Computed values

Crystal; Symmetry; System; Method; Remark; Mean distance from the Al site to its first shell of neighbours [Å]
Ni2CuAl; P3m1; on the lattice of Ni2CuSn; DFT (PBE); doubtful: the result may have an error that comes from the set-up or the analysis; 2.732
InAlNSb; Cm, no. 8; -; DFT (PBE); -; 1.847
Al2PSb; Cm, no. 8; -; DFT-LDA; -; 2.605
ScAl3O6; Cm; -; r2SCAN meta-GGA; -; 1.892
CoPt2NiAl4; Pm, no. 6; -; DFT (PBE); -; 2.623